First-principles data

With r2SCAN, we obtain for RbIrPbH6 in P3m1 a mean atomic volume of 14.3 Å³ per atom.
Calculations on ZrRuGa in P-62m with r2SCAN yield a mean atomic volume of 16.8 Å³ per atom.
Calculations on Mg6CrVO8 in P4/mmm with r2SCAN+U yield a mean atomic volume of 9.6 Å³ per atom.
With r2SCAN, we obtain for Ti4Mn3Ir in Pmmm a mean atomic volume of 13.7 Å³ per atom.
With r2SCAN, we obtain for La2CoPd3Ge4 in P4mm a mean atomic volume of 18.7 Å³ per atom.
Calculations on Ca3Au3Sn2 in Cmcm with r2SCAN yield a mean atomic volume of 24.8 Å³ per atom.
With r2SCAN, we obtain for Ca3U2PuN6 in C2/m a mean atomic volume of 15.2 Å³ per atom.
Calculations on KAcCr2O8 in P-3m1 with r2SCAN yield a mean atomic volume of 19.4 Å³ per atom.
Calculations on Zr3Ru2 in P4/mmm with r2SCAN yield a mean atomic volume of 18.4 Å³ per atom.
With r2SCAN, we obtain for Y2HfRh2 in P4/mbm a mean atomic volume of 21.6 Å³ per atom.
Calculations on Ba2Au4Zn3In in P-4m2 with r2SCAN yield a mean atomic volume of 23.6 Å³ per atom.
With r2SCAN+rVV10, we obtain for K3La3PaS8 in R-3m a mean atomic volume of 30.2 Å³ per atom.
Calculations on Y2PtSi2 in P4/mbm with r2SCAN yield a mean atomic volume of 19.1 Å³ per atom.
With r2SCAN, we obtain for Gd3YV4O16 in C222 a mean atomic volume of 13.6 Å³ per atom.
Calculations on Fe2Co in C2/m with r2SCAN yield a mean atomic volume of 11.5 Å³ per atom.
Calculations on ordered Hf0.5Zr0.5Ni5 in Pmmm with r2SCAN yield a mean atomic volume of 12.4 Å³ per atom.
With r2SCAN, we obtain for Y9Mg5Pt4 in P4/mmm a mean atomic volume of 25.4 Å³ per atom.
Calculations on GaTa4Te6Se2 in Imm2 with r2SCAN+rVV10 yield a mean atomic volume of 25.7 Å³ per atom.
Calculations on SrZnAl in Cmce with r2SCAN yield a mean atomic volume of 26.1 Å³ per atom.
With r2SCAN, we obtain for Cs2Tl3AgF12 in R-3m a mean atomic volume of 20.0 Å³ per atom.
With r2SCAN, we obtain for Sc6BS5 in C2/m a mean atomic volume of 17.4 Å³ per atom.
With r2SCAN, we obtain for Mg3MnAu6 in P2_1/m a mean atomic volume of 17.3 Å³ per atom.
With r2SCAN, we obtain for TiTaMn2 in P4/mmm a mean atomic volume of 13.7 Å³ per atom.
Calculations on Sc2N in P6_3mc with r2SCAN yield a mean atomic volume of 16.1 Å³ per atom.